Computed values

Calculations on an interstitial Pt atom (Pt(i)) in α-gallium oxide (R-3c) with DD-RSH-CAM (remark: the guest may have taken a host atom's site) yield a distance between Pt and its nearest neighbor O in the +5 charge state of 1.89 Å and a distance between Pt and its nearest neighbor O in the +4 charge state of 1.94 Å.
Calculations on Pt at the Ge position (PtGe) in quartz-type germanium dioxide with hybrid DFT (HSE06) yield a distance between Pt and its nearest neighbor O in the +4 charge state of 1.86 Å, an off-centre displacement of the Pt atom at charge +4 of 1.90 Å, a distance between Pt and its nearest neighbor O in the +3 charge state of 1.82 Å, an off-centre displacement of the Pt atom at charge +3 of 1.18 Å, a distance between Pt and its nearest neighbor O in the +2 charge state of 1.89 Å and an off-centre displacement of the Pt atom at charge +2 of 1.14 Å.